gaseous AlH(OMe)⁻, anion of: hydrido(methoxo)aluminium; ωB97M-V//ωB97X-D3(BJ); multiplicity of the electronic ground state 1
gaseous Mo(CO)3(PH3)⁻, anion of: tricarbonyl(phosphine)molybdenum; ωB97M-V//ωB97X-D3(BJ); multiplicity of the electronic ground state 2
gaseous PbI3⁺, rearranged, cation of: lead triiodide; ωB97M-V//ωB97X-D3(BJ); multiplicity of the electronic ground state 1
gaseous Ga(C5Me5)Me⁺, cation of: methyl(pentamethylcyclopentadienyl)gallium; ωB97M-V//ωB97X-D3(BJ); multiplicity of the electronic ground state 1
gaseous ZnCl; ωB97M-V//ωB97X-D3(BJ); ground-state spin multiplicity (2S+1) 2
gaseous MoCp(OH)⁻, anion of: (cyclopentadienyl)(hydroxo)molybdenum; ωB97M-V//ωB97X-D3(BJ); multiplicity of the electronic ground state 2
gaseous BEt2; ωB97M-V//PBE0-D3(BJ); ground-state spin multiplicity (2S+1) 2
gaseous RuCl(CO), name: carbonylchlororuthenium; ωB97M-V//ωB97X-D3(BJ) (remark: a ground state's spin is unsure); multiplicity of the electronic ground state 4
gaseous ZrMeCl⁻, anion of: chloro(methyl)zirconium; ωB97M-V//ωB97X-D3(BJ); multiplicity of the electronic ground state 2
gaseous InMe(NH2)⁻, anion of: amido(methyl)indium; ωB97M-V//ωB97X-D3(BJ) (remark: a structure keeps a stray imaginary mode); multiplicity of the electronic ground state 1
gaseous W(PF3)3⁻, anion of: tris(trifluorophosphine)tungsten; ωB97M-V//ωB97X-D3(BJ); multiplicity of the electronic ground state 2
gaseous MoEt⁺, rearranged, cation of: ethylmolybdenum; ωB97M-V//ωB97X-D3(BJ); multiplicity of the electronic ground state 5